[r²SCAN] tetragonal BaLa2Cr2O7 (barium lanthanum chromium oxide) [I4/mmm]: mean atomic spin moment of chromium including its induced spin density = 2.92 μ_B
[r²SCAN] Ca2ScOsO6 [P21/c]: mean atomic spin moment of osmium including its induced spin density = 2.88 μ_B
[r2SCAN+U] orthorhombic LiEuAs (lithium europium arsenide) [Pnma]: mean atomic spin moment of europium including its induced spin density = 6.98 μ_B
[r²SCAN] Cu2CrSiS4 [I-42m]: mean atomic spin moment of chromium including its induced spin density = 4 μ_B
[r²SCAN] cubic Ba1 Mg1 Nb1 O6 Sr1 [F-43m]: mean atomic spin moment of oxygen including its induced spin density = 0.17 μ_B
[r2SCAN+U] monoclinic Ge2 Mn1 O6 Zn1 [C2/c]: mean atomic spin moment of manganese including its induced spin density = 5 μ_B
[r²SCAN] orthorhombic La-In compound LaIn2 [Imma]: mean atomic spin moment of lanthanum including its induced spin density = 0.39 μ_B
[r²SCAN] monoclinic Sc2Mn2C3 (scandium manganese carbide) [C2/m]: mean atomic spin moment of manganese including its induced spin density = 1.78 μ_B
[r2SCAN+U] TiVO4 [P2/c]: mean atomic spin moment of vanadium including its induced spin density = 1 μ_B
[r²SCAN] tetragonal In2IrO6 (indium iridium oxide) [P4_2/mnm]: mean atomic spin moment of iridium including its induced spin density = 1 μ_B
[r2SCAN+U] SrCaCoO4 [P-1]: mean atomic spin moment of cobalt including its induced spin density = 5 μ_B
[r²SCAN] orthorhombic CoFeCrO4 (cobalt iron chromium oxide) [Imma]: mean atomic spin moment of cobalt including its induced spin density = 2.81 μ_B, mean atomic spin moment of iron including its induced spin density = 4.58 μ_B, mean atomic spin moment of chromium including its induced spin density = 2.78 μ_B
[r²SCAN] tetragonal Ca2 Cu1 F2 O2 [I4/mmm]: mean atomic spin moment of copper including its induced spin density = 0.57 μ_B
[r²SCAN] cubic Ag2Zn2F7 (silver zinc fluoride) [Fd-3m]: mean atomic spin moment of silver including its induced spin density = 0.50 μ_B
[r2SCAN+rVV10] rhombohedral Cs4PtP2 (cesium platinum phosphide) [R-3m]: mean atomic spin moment of platinum including its induced spin density = 2 μ_B
[r2SCAN+U] trigonal MgZnCoF6 (magnesium zinc cobalt fluoride) [P-31c]: mean atomic spin moment of cobalt including its induced spin density = 3 μ_B
[r2SCAN+U] MnRh2O4 [Fd-3m]: mean atomic spin moment of manganese including its induced spin density = 5 μ_B
[r²SCAN] K4PtO4 [C2/m]: mean atomic spin moment of platinum including its induced spin density = 2 μ_B
[r2SCAN+U+rVV10] rhombohedral Br8 Ge3 Mn1 [R-3m]: mean atomic spin moment of manganese including its induced spin density = 5 μ_B
[r²SCAN] cubic Ba2InTiO6 (barium indium titanium oxide) [Fm-3m]: mean atomic spin moment of oxygen including its induced spin density = 0.17 μ_B
[r2SCAN+U] FrNi(SeO4)2 [P-1]: mean atomic spin moment of nickel including its induced spin density = 1 μ_B
[r²SCAN] cubic Nb-Au-Al compound Nb6AuAl [Pm-3]: mean atomic spin moment of niobium including its induced spin density = 0.32 μ_B
[r²SCAN] orthorhombic Cr1 Ge1 N1 O1 [Pmc2_1]: mean atomic spin moment of chromium including its induced spin density = 4.1 μ_B
[r²SCAN] orthorhombic SmCrO3 (samarium chromium oxide) [Pnma]: mean atomic spin moment of chromium including its induced spin density = 2.93 μ_B